Formula, Space group, Method, D(E_F) [per eV per atom]
yttrium hafnium platinum silicide (YHfPt4Si2), Amm2, DFT (r2SCAN), 0.28
La-Ni-Sn compound La11Ni4Sn6, C2/m, DFT (r2SCAN), 0.48